When orthorhombic barium nickel oxide BaNi3O4 (No. 65) (at the lattice parameters of BaCu3O4) is calculated with PBEsol, the wavenumber of the lowest-lying optical phonon at the Brillouin zone centre (negative if imaginary) is 79.46 cm⁻¹. We ran PBEsol on rhombohedral AgInSeTe (No. 160) and found that its wavenumber of the lowest-lying optical phonon at the Brillouin zone centre (negative if imaginary) is 26.14 cm⁻¹. We ran MACE-MPA-0 (machine-learned potential) on trigonal barium rhodium oxide BaRh2O6 (No. 162) (at the lattice parameters of CaRh2O6) and found that its wavenumber of the lowest-lying optical phonon at the Brillouin zone centre (negative if imaginary) is 40.81 cm⁻¹. When triclinic ordered LiSn0.5Ge0.5As (No. 1) is calculated with MACE-MPA-0 (machine-learned potential), the wavenumber of the lowest-lying optical phonon at the Brillouin zone centre (negative if imaginary) is 49.49 cm⁻¹. When PbN3Cl (P21/m) is calculated with r2SCAN, the wavenumber of the lowest-lying optical phonon at the Brillouin zone centre (negative if imaginary) is 27.68 cm⁻¹, the ⟨ε∞⟩ is 4.859 and the direction-averaged n(0) is 2.204. We ran PBEsol on tetragonal CGa2S (No. 122) ((100)-plane biaxial strain: -3.6%, cell clamped out of plane) and found that its wavenumber of the lowest-lying optical phonon at the Brillouin zone centre (negative if imaginary) is 108.9 cm⁻¹, its ⟨ε∞⟩ is 7.779 and its direction-averaged n(0) is 2.789. We ran PBEsol on trigonal BrCs3F2 (No. 164) and found that its wavenumber of the lowest-lying optical phonon at the Brillouin zone centre (negative if imaginary) is 37.53 cm⁻¹, its ⟨ε∞⟩ is 2.614, its direction-averaged n(0) is 1.617 and its birefringence (ne − no) is 0.017. When tetragonal Ru-Ag-Zn compound RuAgZn2 (No. 123) (at the lattice parameters of RuCuZn2) is calculated with PBEsol, the wavenumber of the lowest-lying optical phonon at the Brillouin zone centre (negative if imaginary) is 140.4 cm⁻¹, the ab-plane electron-phonon resistivity at 300 K is 3.744 μΩ-cm, the c-axis resistivity due to electron-phonon scattering at 300 K is 7.876 μΩ-cm, the electron-phonon coupling strength λ is 0.116 and the average distance an electron travels between collisions at 300 K is 26.29 nm.